First-principles data

formula & space group & theory & result \\
\hline
Ca2MnV2O8·2H2O & P-1 & r2SCAN+U & number of electrons in occupied 3d states per Mn atom 5.1; normalized first moment of the occupied Mn 3d projected density of states about the VBM -2.42 eV; number of electrons in occupied 3d states per V atom 2.9; normalized first moment of the occupied V 3d projected density of states about the VBM -4.39 eV; number of electrons in occupied 2p states per O atom 5.0; normalized first moment of the occupied O 2p projected density of states about the VBM -3.69 eV \\
monoclinic CsInUTe$_3$ (cesium indium uranium telluride) & P2$_1$/m & r2SCAN+rVV10 & number of electrons in occupied 5f states per U atom 3.0; occupied U 5f band centre relative to E$_F$ -0.65 eV; number of electrons in occupied 5s states per Te atom 1.7; occupied Te 5s band centre relative to E$_F$ -10.99 eV; number of electrons in occupied 5p states per Te atom 4.5; occupied Te 5p band centre relative to E$_F$ -2.45 eV \\
monoclinic K$_3$Ti$_8$O$_{17}$ (potassium titanium oxide) & Cm & r2SCAN+U & number of electrons in occupied 3p states per K atom 6.0; normalized first moment of the occupied K 3p projected density of states about the VBM -14.17 eV; number of electrons in occupied 3d states per Ti atom 2.0; normalized first moment of the occupied Ti 3d projected density of states about the VBM -5.56 eV; number of electrons in occupied 2p states per O atom 4.9; normalized first moment of the occupied O 2p projected density of states about the VBM -4.97 eV \\
monoclinic ZrSn$_2$F$_8$ (zirconium tin fluoride) & C2/m & r2SCAN+rVV10 & number of electrons in occupied 4d states per Zr atom 1.4; normalized first moment of the occupied Zr 4d projected density of states about the VBM -5.04 eV; number of electrons in occupied 5s states per Sn atom 1.8; normalized first moment of the occupied Sn 5s projected density of states about the VBM -2.83 eV; number of electrons in occupied 5p states per Sn atom 0.7; normalized first moment of the occupied Sn 5p projected density of states about the VBM -4.09 eV \\